Simulation summary

gaseous In(allyl)2⁻, singlet, anion of: bis(allyl)indium by ωB97X-D3(BJ) -> ZPVE 3.712 eV
isolated Al2O3(001) slab of 6 cation layers built from the θ phase (C2/m), indexed using lattice parameters 11.8, 2.9 and 5.6 Å, 2×1 simulation cell, 2 NH3 per 34 Å² added to each of the two surfaces by one-shot HSE06 on r2SCAN+rVV10 orbitals and geometries (remark: not checked against measurements; sensitive to the arrangement of H) -> ionization energy shift with respect to the bare film (referenced to the bulk band edge, average of both faces) -2.03 eV
Li3Tl (space group Fm-3m, #225), geometry optimized at the r²SCAN level by r2SCAN meta-GGA -> ρ₀ × λ, isotropic constant electron mean free path 10.3 ×10⁻¹⁶ Ω m²
gas-phase reaction GeH3Me → GeH2 + CH4 by ωB97M-V//PBE0-D3(BJ) (remark: this method missed its lab check) -> ΔH^‡(298 K), single step 255.2 kJ mol⁻¹, Δ‡G (one step, 298 K, 1 bar) 251 kJ mol⁻¹, Δ‡G (one step, 500 K, 1 bar) 248 kJ mol⁻¹, Δ‡G (one step, 700 K, 1 bar) 246 kJ mol⁻¹
uncovered (111) face of platinum, surface Pt atom (bonded to 9 Pt, and to Mo of the adsorbate; level with the adsorbate-free surface's top heavy atom) beside the adsorbed product of the step MoO2Cl2 → MoOCl2* + O*, at a coverage of 0.94/nm² by r2SCAN ΔSCF on r2SCAN+rVV10 geometries (remark: its lab check passed, but had no case like this; the program warned about the relaxation's electronic state; the product may have lower forms) -> Pt 4f7/2 binding energy (referenced to the Fermi level, calibrated to one measured line) 70.84 eV, Pt 4f7/2 BE shift from the substrate signal -0.22 eV, initial-state Pt 4f7/2 chemical shift referenced to the substrate signal -0.43 eV, relaxation contribution to the Pt 4f7/2 chemical shift with respect to the substrate peak 0.21 eV
Mo(110), with half a layer of O in threefold hollows (2×1), after adsorbing 14.3 F per nm², 1.12 nm² cell by r2SCAN+rVV10 (remark: a rebuilt layer, which a real surface needn't reach) -> ⟨q_Bader⟩ before modification, lifted surface Mo bonded to 3 added F 0.62 e, average Bader charge after modification on lifted surface Mo bonded to 3 added F 1.42 e, pre-modification mean bond distance of intact back bonds to Mo for lifted surface Mo coordinated by 3 added F 2.766 Å, bond length d_avg after modification (unbroken backbonds to Mo neighbors, lifted surface Mo coordinated to 3 added F) 2.665 Å
uncovered (111) face of copper, surface Cu atom (bonded to 9 Cu, and to O of the adsorbate; level with the adsorbate-free surface's top heavy atom) beside reacted POCl3 (split into Cl2OP (on Cu) and Cl (on Cu)), at a coverage of 1.14/nm² by PBEsol ΔSCF on r2SCAN+rVV10 geometries (remark: its lab check passed, but had no case like this; other products may be lower) -> Cu 2p3/2 binding energy (referenced to the Fermi level, calibrated to one measured line) 932.52 eV, Cu 2p3/2 BE shift from the substrate signal -0.29 eV
C dangling bond (backed by three Si) with added OH near the interface of SiO2 on the polar faces of 4H-SiC, depth 1.0 Å in the 4H-SiC, SiO2 on C-face (000-1), interface 2 by r2SCAN meta-GGA (remark: one site in one model; shallow levels aren't counted; a lower structure may be missing) -> stable charge state q for all Fermi levels in the 4H-SiC gap 0.00 e
bare MgO (100) substrate, surface Mg atom (bonded to 5 O; 2.2 Å below the adsorbate-free surface's top heavy atom) beside intact adsorbed Si2Cl6, at a coverage of 0.71/nm² by r2SCAN ΔSCF on r2SCAN+rVV10 geometries (remark: its lab check passed, but had no case like this; a bond of the surface opens) -> Mg 2p3/2 BE shift from the substrate signal 0.47 eV, initial-state Mg 2p3/2 chemical shift referenced to the substrate signal 0.50 eV, relaxation contribution to the Mg 2p3/2 chemical shift with respect to the substrate peak -0.03 eV
surface reaction CH3CH(CH3)NCHCNC(CH2)CH3(ads) + O(ads) → CH3CH(CH3)NCHCNC(CH2)CH2(ads) + OH(ads) on Ni(111) by optB88-vdW//rev-vdW-DF2 (remark: not checked against measurements) -> reaction energy with each species adsorbed separately 0.07 eV
the gas-phase dissociative electron attachment e⁻ + SnHMe2 → SnMe2 + H⁻ by r2SCAN-D4//ωB97X-D3(BJ) (remark: not checked against measurements) -> thermochemical threshold at 0 K 1.36 eV
otherwise H-covered Si(001)-2×1, band of the symmetric C-H stretch of CH3 bonded to Si (one mode per cell) at the reacting site after the step SiH3CH3(g) → SiH2CH3* + H* (at the two atoms of one dimer (bare Ge and bare Ge)), 2.4 nm² cell by r2SCAN+rVV10 (remark: the product may have lower forms) -> harm. freq. 3016 1/cm, anharmonic vibrational frequency in the Morse approximation 2889 1/cm, harmonic band position after H → D exchange 2165 1/cm
the reaction Mo((CH3)3CNH2)((CH3)3CN)N* → Mo((CH3)3CN)N* + (CH3)3CNH2* on Mo/N-terminated β-Mo2N(001) by harmonic transition-state theory on RPBE//rev-vdW-DF2 -> log10 of the forward rate constant in s⁻¹ at 200 °C 3.7, log10 of the forward rate constant in s⁻¹ at 300 °C 5.5, log10 of the forward rate constant in s⁻¹ at 400 °C 6.7
hydroxylated m-HfO2(-111) slab with 2.3 singly coordinated and 2.3 bridge-bonded OH groups per nm² of surface, surface Hf atom (bonded to 6 O, and to Br of the adsorbate; 1.9 Å below the adsorbate-free surface's top heavy atom) beside intact adsorbed HBr, at a coverage of 0.76/nm² by r2SCAN on r2SCAN+rVV10 geometries (remark: at best metastable, as a reacted form is lower) -> Bader effective charge of hafnium in the ground state 2.63 e, final-state Bader charge of Hf, including the core-hole charge 2.75 e
gas-phase reaction MoO2Br2 + Si(NH2)4 → MoO2(NHSi(NH2)3)Br + HBr, second reactant: a molecular model of an amino group; surface modeled: silicon nitride by ωB97X-D3(BJ) -> length of the reacting Mo–Br bond in the first reactant 2.38 Å, Mayer bond order of the reacting Mo-Br bond in the first reactant 1.03, q(Mo) (Hirshfeld, reactant 1) 0.83 e, reacting H-N bond distance in reactant 2 1.01 Å, MBO of the reacting H–N bond in reactant 2 0.95
interstitial F at the coincidence interface of Si-terminated CoSi2(111) with N-terminated wurtzite AlN(000-1), area per solute 1.10 nm², supercell with 9:13 surface cells, rotation angle 13.9°, in-plane strains in AlN of 0.7% and 0.7% by r2SCAN meta-GGA (remark: not checked against measurements; an idealized interface, with no sites tried inside the AlN; a lower, rearranged form isn't counted; a lower, rearranged form on a fracture surface isn't counted; the conductor would break within itself first; includes a transfer of charge that parted faces wouldn't have) -> interstitial-solute segregation energy to the AlN fracture surface from bulk CoSi2 (negative for favorable segregation) -3.04 eV
the gas-phase ion-pair formation e⁻ + C3H6 → CH3CHCH⁺ (rearranged) + H⁻ + e⁻, parent molecule: propene by B2GP-PLYP-D3(BJ)//ωB97X-D3(BJ) (remark: not checked against measurements) -> thermochemical threshold at 0 K 11.46 eV
gas-phase reaction SiCl3(NMe2) → SiCl2(NMe2) + Cl by PBE0-D3(BJ) -> R(Si-Cl_LG) in the reactant, LG = leaving group 2.049 Å, Wiberg-Mayer bond order to the leaving group (total) 0.85, relaxed force constant (1/compliance constant) of the scissile bond 271 N/m, q_Bader(leaving ligand) in the reactant -0.77 e, unrelaxed electronic dissociation energy 459 kJ mol⁻¹
O2 adsorbed on Ge(100)-(2×1), with one OH and one H on each dimer, and every OH on the same side of the row, coverage 0.78 per nm², reacted: 2 of its O on 1 Ge, inserted into a surface bond, and in the surface 1 Ge-Ge bond opened by r2SCAN+rVV10 (remark: not checked against measurements; other products may be lower) -> reaction energy for chemisorption from the gas, with reaction at the surface (negative = exothermic) -1.54 eV
amorphous In-Ga-Zn oxide (In:Ga:Zn = 2:1:3), Zn atom (bonded to 4 O at 1.92 to 2.13 Å) (the lower in coupling of 2 such), defect-free, quenched sample 2 by HSE06 on r2SCAN geometries (remark: such values missed their lab check; a learned potential made the glass; the sign means little, as η is near 1) -> C_Q(⁶⁷Zn) -26.5 MHz
Si0.5Ge0.5(100) with all dimers as OH–Si–Ge–H, alternating in orientation along the row, surface O atom (bonded to Si, and to Mo of the adsorbate; level with the adsorbate-free surface's top heavy atom) beside the adsorbed product of the step O-H* + MoO2Cl2 → O-MoO2Cl* + HCl, at a coverage of 0.82/nm² by r2SCAN ΔSCF on r2SCAN+rVV10 geometries (remark: its lab check passed, but had no case like this; one random arrangement of the alloy; the product may have lower forms; less sure, as electrons probably drifted into a level that the hole pulls down) -> O 1s XPS binding energy referred to the vacuum level of the surface before adsorption and calibrated to a single measured peak 536.46 eV
zinc-blende GaAs (space group F-43m), B on Ga's site next to a vacancy of As, charge +1, atom: Ga with 3 As at 2.50 to 2.62 Å and 1 Ga at 2.90 Å, 2.0 Å from the defect by HSE06 ΔSCF on r2SCAN geometries (remark: such values missed their lab check, which had only other elements; one k-point can split like atoms by about 0.3 eV) -> ΔE_B(Ga 2p) relative to the perfect crystal 0.03 eV
W_4 cluster on the clean TiN(100) surface, lowest-energy structure found, unreacted with the surface by RPBE (remark: the same calculation in r2SCAN+rVV10 missed its lab check) -> E_b/n relative to isolated adatoms (positive = attractive) 2.34 eV, energy to remove one atom from the cluster as an isolated adatom 4.08 eV, E/atom above the bulk metal 2.54 eV, per-atom atomization energy of the supported cluster, to free atoms and the bare surface 5.12 eV, fragmentation energy into adsorbed clusters of 2 and 2 atoms 3.66 eV
gas-phase dissociative ionization e⁻ + MoCl4(OEt) → MoCl3(OEt)⁺ + Cl + 2 e⁻ by ωB97M-V//ωB97X-D3(BJ) (remark: not checked against measurements) -> thermochemical threshold at 0 K 10.35 eV
gaseous Fe(CO)3(N2), name: tricarbonyl(dinitrogen)iron by ωB97M-V//ωB97X-D3(BJ) -> Fe 3d contribution to the orbital occupied by the extra electron at the optimized anion geometry 51 %, N 2p contribution to the orbital occupied by the extra electron at the optimized anion geometry 17 %, C 2p contribution to the orbital occupied by the extra electron at the optimized anion geometry 16 %, O 2p contribution to the orbital occupied by the extra electron at the optimized anion geometry 8 %, weight of the relaxed anion's excess-electron orbital outside the span of the occupied free-atom shells 5 %, root-mean-square orbital radius r_rms of the excess electron (relaxed anion) 1.8 Å
reaction SiF2(g) + e⁻ → SiF⁻(g) + F(g) by ωB97M-V//ωB97X-D3(BJ) (remark: not checked against measurements) -> thermochemical threshold at 0 K 5.92 eV
SiHOC(CH3)(CHC(CH3)(O))* → acac* + SiH* on the Si-terminated IrSi(011) surface (b < a < c), acac: acetylacetonate by rev-vdW-DF2 (remark: a much lower path may exist) -> O-Si bond length in the transition state (breaking bond) 2.53 Å, abs(ν_imag) at the TS, rigid slab 13 1/cm, net adsorbate charge at the transition state from Bader analysis -0.02 e, ZPE(TS) − ZPE(reactant state) -0.08 eV
interstitial H in amorphous In-Ga-Zn oxide (In:Ga:Zn = 1:3:6), mean over sites by DD-PBE0 (remark: a learned potential made the glass; leaves out levels buried in the valence band, so may be too shallow) -> E_KS − E_CBM for the occupied H level, q = -1 -3.20 eV
2 H added to a Zn vacancy near the interface of a-HfO2 deposited on a-InGaZn4O7, 2.2 Å into the a-InGaZn4O7 from interface 1 by HSE06 hybrid DFT (remark: one site in one model) -> net spin moment, q = 0 0.00 μ_B
gas-phase dissociation WF6(NHMe2) → WF5(NHMe2) + F by ωB97M-V//ωB97X-D3(BJ) (remark: not checked against measurements) -> bond dissociation energy (BDE) at 0 K 3.80 eV
an O vacancy near the interface of amorphous SiO2 on amorphous InGaZnO4, 4.2 Å into the amorphous InGaZnO4 from interface 1, at a site bonded to 1 Ga + 2 In, Fermi level at the VBM of amorphous InGaZnO4, against O2 molecules by HSE06 hybrid DFT (remark: one site in one model; not converged with the cell's size; not checked against measurements) -> ΔH_f (q = 0) 3.27 eV
the gas-phase reaction RuI3 → RuI2 + I by ωB97M-V//PBE0-D3(BJ) (remark: not checked against measurements; spin-orbit coupling is treated only roughly) -> enthalpy of bond dissociation at 298 K 132.9 kJ mol⁻¹, Gibbs energy change on reaction at 298 K and 1 bar 101 kJ mol⁻¹, Gibbs energy change on reaction at 500 K and 1 bar 78 kJ mol⁻¹, Gibbs energy change on reaction at 700 K and 1 bar 55 kJ mol⁻¹